Computed values

* KTlS2 (I4/mcm): an optimally tuned hybrid (PBE-based) SR exact-exchange weight from optimal tuning 25.2 %, spread of the Wannier function used for tuning 2.02 Å²